First-principles data

| compound | case | theory | remark | result |
|---|---|---|---|---|
| a-SiOC (9 at.% C, H-free, Si42C10O64 supercell) | reaction Si-O + H2 → Si-H + H-O of one molecule with one Si-O bond, for the bond with the lowest-energy transition state found | rev-vdW-DF2 on r2SCAN+rVV10 geometries | barely checked against measurements; the glass is a bond-switching model; probably about 0.2 eV too low, to judge by coupled cluster on molecules | activation energy relative to the molecule's lowest-energy state next to the bond 1.63 eV |
| layered hexagonal AlN doped with 8.33 cat% Sc, held flat | lattice-matched in plane to wurtzite (0001), biaxially strained by 0%, one SQS supercell (Al44Sc4N48) | r2SCAN+rVV10 | not checked against measurements | a-axis lattice constant 3.142 Å; cell parameter c 4.416 Å |
| the gas-phase reaction [InMe2(OMe)]2 → 2 InMe2(OMe) | - | a collision-limit estimate on ωB97M-V//PBE0-D3(BJ) | not checked against measurements | log10 k∞ (s⁻¹), upper bound, 200 °C -3.1; log10 k∞ (s⁻¹), upper bound, 300 °C 0.9; log10 k∞ (s⁻¹), upper bound, 400 °C 3.7 |
| SiO2(101) (α-cristobalite, single SiOH: 4.9 nm⁻²) | In atom (in C6H20InN3; bonded to 3 N, and to 2 O of the surface) of reacted In(NMe2)3 (turned into C6H20InN3 (with H2 from the slab, on O)), coverage 0.61 × 10¹⁴ cm⁻² | HSE06 ΔSCF on r2SCAN+rVV10 geometries | its lab check passed, but had no case like this; its calibration, in a metal, may not carry over; other products may be lower | BE(In 3d5/2) relative to E_vac of the surface prior to adsorption (single-line experimental calibration) 450.78 eV |
| In-Ga-Zn oxide (amorphous, 2:1:1 metal atomic ratio) | O atom (bonded to 1 In and 3 Zn; 3.90 Å from the defect) at interstitial H (charge -1; as a hydroxyl; nearest metals Ga at 2.3 Å, Ga at 2.4 Å, Zn at 2.6 Å, Zn at 2.6 Å and Zn at 2.6 Å) | HSE06 on r2SCAN geometries | such values missed their lab check; a learned potential made the glass; it may ionize in a larger cell; metals trap two of the electrons, and in HSE06 such forms are almost never as stable as charge +1 | ¹⁷O quadrupole coupling C_Q (eQV_zz/h) -2.64 MHz |
| Ti(CH3C(CH2)CH3)Cl3 adsorbed on Al-terminated γ-TiAl(110) | - | rev-vdW-DF2 | this method missed its lab check; some starts fell apart, so it may be short-lived | formation energy referenced to solid Ti and gas-phase CH4, HCl and H2 -2.70 eV |
| β-Si3N4(0001) with 6.0 OH and 6.0 NH per nm² | reaction O-H* + Mo(NtBu)2(NMe2)2 → O-Mo(NtBu)(NHtBu)(NMe2)2* (Mo(NtBu)2(NMe2)2 = bis(tert-butylimido)bis(dimethylamido)molybdenum), 1.50 nm² cell | r2SCAN+rVV10 | not checked against measurements; the slab has a lower form | ΔEr for forming the adsorbed products from the non-interacting reactants -1.30 eV |
| the reaction Cu(hfac)2* → Cu(hfac)* + hfac* on Al-terminated θ-CuAl2(001) precovered with 15.9 Al per nm² | 1.83 nm² cell, hfac: hexafluoroacetylacetonate | rev-vdW-DF2 | - | Cu-O separation at the saddle point for the dissociating bond 2.25 Å; magnitude of the TS imaginary frequency with the slab atoms held fixed 32 1/cm; ZPE difference between transition state and initial state -0.01 eV |